DFT results

When interstitial F in amorphous InGaZnO4 (cooled at 270 K/ps) (at a site where it rests at charge -1 as a fluoride ion, with F bonded to In at 2.09 Å, Zn at 2.14 Å, In at 2.35 Å, Fermi level at the conduction band minimum, against ½F2) is calculated with HSE06 (remark: a learned potential made the glass; not checked against measurements; one site in one model), the defect formation energy, q = -1 is -2.92 eV.

We ran rev-vdW-DF2 on Ru(CO)$_2$(ads) on N-precovered Ru(0001) with an N areal density of 3.9 × 10^14 cm⁻² (1.02 nm² cell) (remark: this method missed its lab check on clean surfaces; the search may have missed a lower arrangement of the layer) and found that its formation energy w.r.t. Ru(s) + CH$_4$(g) + H$_2$O(g) + H$_2$(g) is 3.31 eV and its ΔΔE_ads vs. clean surface (positive = weaker binding) is 0.52 eV.